Calculated properties

We ran vdW-DF2 on rhombohedral Mg₂CdZn₃O₆ (R3) and found that its volume is 13.7 Å³/atom.